Simulation summary

Crystal	Symmetry	Theory	Theoretical smallest direct gap [eV]
HfZrO4	I4_1/a, tetragonal	DFT (PBEsol)	4.309